Simulation summary

When Cd2PCl (I-42d) is calculated with r²SCAN+rVV10, the nearest-neighbour bond length d(Cd–P) is 2.46 Å and the nearest-neighbour bond length d(Cd–Cl) is 2.78 Å.
We ran DFT (r2SCAN) on thallium titanium vanadium sulfide (TlTiV4S8) (C2/m) and found that its nearest-neighbour bond length d(V–S) is 2.28 Å, its nearest-neighbour bond length d(Ti–S) is 2.43 Å and its nearest-neighbour bond length d(Tl–S) is 3.31 Å.
We ran DFT (r2SCAN) on intermetallic Mg3PdPt2 (Cmmm) and found that its nearest-neighbour bond length d(Mg–Pt) is 2.73 Å and its nearest-neighbour bond length d(Mg–Pd) is 2.74 Å.
When SrGe2VO7 (C2) is calculated with r²SCAN+U, the nearest-neighbour bond length d(Ge–O) is 1.72 Å, the nearest-neighbour bond length d(V–O) is 1.83 Å and the nearest-neighbour bond length d(Sr–O) is 2.39 Å.